Computed values

According to DFT-HSE06, titanium in an interstitial position ($\mathrm{Ti_{i}}$) in β-Si$_{3}$N$_{4}$ (S = 1 center with charge 0, pseudo-C$_{i}$ symmetry) (remark: this charge is never the stable one) has a net spin magnetization summed over all N sites of 0.27 electrons, a net spin magnetization summed over all Si sites of 0.11 electrons and a net spin magnetization summed over all Ti sites of 1.62 electrons.
According to transition-state theory on r2SCAN+rVV10, the reaction Ru(cymene)(chd) → Ru(cymene)* + chd (Ru(cymene)(chd) = (1,3-cyclohexadiene)(p-cymene)ruthenium) on amorphous TiO$_{2}$ surface with an OH density of 4.1 nm⁻² (supercell area 1.46 nm², p$_{gas}$ = 10 Pa) (remark: this method missed its lab check on sticking probabilities; a higher saddle may lie on the way; a lower path may exist; a spin crossing wasn't calculated; one patch of a glass that a learned potential made; the saddle covers only part of the step; with estimated vibrations) has a log10 of the net rate per site in s⁻¹ at 150 °C, ignoring competing reactions of -9.5, a log10 of the net rate per site in s⁻¹ at 250 °C, ignoring competing reactions of -7.6, a log10 of the net rate per site in s⁻¹ at 350 °C, ignoring competing reactions of -6.5 and a log10 of the net rate per site in s⁻¹ at 450 °C, ignoring competing reactions of -5.8.
According to HISS, one N atom replacing one O atom in amorphous In-Ga-Zn oxide (In:Ga:Zn atomic ratio 2:1:2) (oxygen site, original nearest neighbors: Zn 2.01 Å, In 2.08 Å, In 2.19 Å, In 2.24 Å) (remark: a learned potential made the glass; not checked against measurements, and a related check on crystals missed; one site in one model) has an energy of reaction of ½N$_{2}$ with the oxygen vacancy of charge 0 to give a filled site of charge -1 (Fermi level at the bottom of the conduction band, negative if energetically favourable) of -0.22 eV and an energy of reaction of ½N$_{2}$ with the oxygen vacancy of charge +2 to give a filled site of charge -1 (Fermi level at the bottom of the conduction band, negative if energetically favourable) of -2.19 eV.
According to RPBE ΔSCF on r2SCAN+rVV10 geometries, a C atom (bonded to 2 C and S, and to Ru of the surface) of intact adsorbed PhSH on clean (0001) surface of ruthenium (coverage 0.99 × 10¹⁴ cm⁻²) (remark: not checked against measurements; at best metastable, as a reacted form is lower) has a core-level C 1s binding-energy shift (relative to C bonded to 2 C and S in gaseous PhSH, after adding the adsorbate-free surface's work function) of -1.16 eV.